nickel monosilicide (NiSi) (Pmmn) was studied in WC, where its D(E) averaged from about 0.2 eV below to about 0.2 eV above E_F equals 0.274 states/eV per atom and its average Fermi velocity equals 5.865 10⁵ m/s. The (100) surface plane of calcium lanthanum oxide CaLa₂O₂ (I4/mmm) (8.2-Å-thick slab) was studied in SCAN+rVV10, where its calculated band gap equals 0.00 eV. Ti2MoPd (P4/mmm) was studied in GGA-PBEsol, where its D(E) averaged from about 0.4 eV below to about 0.4 eV above E_F equals 0.746 states/eV per atom. Se(S) (next to 6 Ca) in calcium magnesium sulfide Ca₂MgS₃ (P3̄m1) (1/12 substitution) was studied in HSE12s, where its calculated maximum bandgap in the neighbourhood of the Fermi energy equals 3.601 eV and its calculated energy of the lowest unoccupied state relative to the highest occupied state equals 3.601 eV. Within r2SCAN meta-GGA, Br(Cl) in Na₂H₄BO₄Cl (P4/nmm) (1/4 substitution) is found to have an a of 7.275 angstrom, a c lattice constant of 4.803 angstrom, an average nearest-neighbor distance at the 4-coordinate dopant site of 2.352 angstrom and a volume change per atom of 1.585 %. Within HSE06 hybrid DFT, the (100) surface of TaMnPt2 (I4/mmm) (5.8 Å film) is found to have a workfunction of 4.55 eV. The (001) surface plane of sodium tin selenide Na₄SnSe₄ (P4̄2₁c) (10.9-Å-thick slab) was studied in WC, where its EA equals 4.03 eV. Within DFT-LDA, a neutral Al vacancy (4-fold site) in Ti2CoAl2 (I4mm) (25-atom cell, from the pure elements) (remark: doubtful: it includes the strain energy of another functional's geometry) is found to have a formation energy E_f of 3.51 eV. Irᵢ (q = 0) in Y-Ir-Ga compound Y₄Ir₄Ga (C2/m) (27-atom cell, chemical potentials of the pure elements) was studied in r2SCAN+SOC (remark: doubtful: it includes the strain energy of another functional's geometry), where its formation energy E_f equals 1.43 eV. The (112̄0) surface plane of CuNb₂CS₂ (P3m1) (6.6-Å-thick slab) was studied in DFT-LDA, where its D(E) averaged from about 0.2 eV below to about 0.2 eV above E_F equals 0.343 states/eV per atom. Within HSE06 hybrid DFT, Cu(Rh) (site 1 of 4) in Mg-Rh-Zn compound Mg₂Rh₉Zn (P4/mmm) (1/36 substitution) is found to have a ΔE_sub of 0.21 eV. Within HSE06 hybrid DFT, the (010) surface plane of plutonium (Pu) (Fddd) (9.7-Å-thick slab) (remark: doubtful: it includes the strain energy of another functional's geometry) is found to have a specific surface energy of 1.89 J m⁻².